Simulation summary

hybrid DFT (HSE06) run on triclinic Mg3CaAs2N6 in P1, no. 1 (remark: doubtful: it includes the strain energy of another functional's geometry) finished: ΔH_mix relative to Mg2AsN3 (Cmc21) and Ca2AsN3 (Cmc21) = 16.98 meV atom⁻¹